First-principles data

[r2SCAN] tetragonal SrGe2 (strontium germanide) (No. 141), (110)-oriented surface: work function = 3.4 eV
[r2SCAN] tetragonal Th2Sb3Se (No. 99): bulk modulus = 81 GPa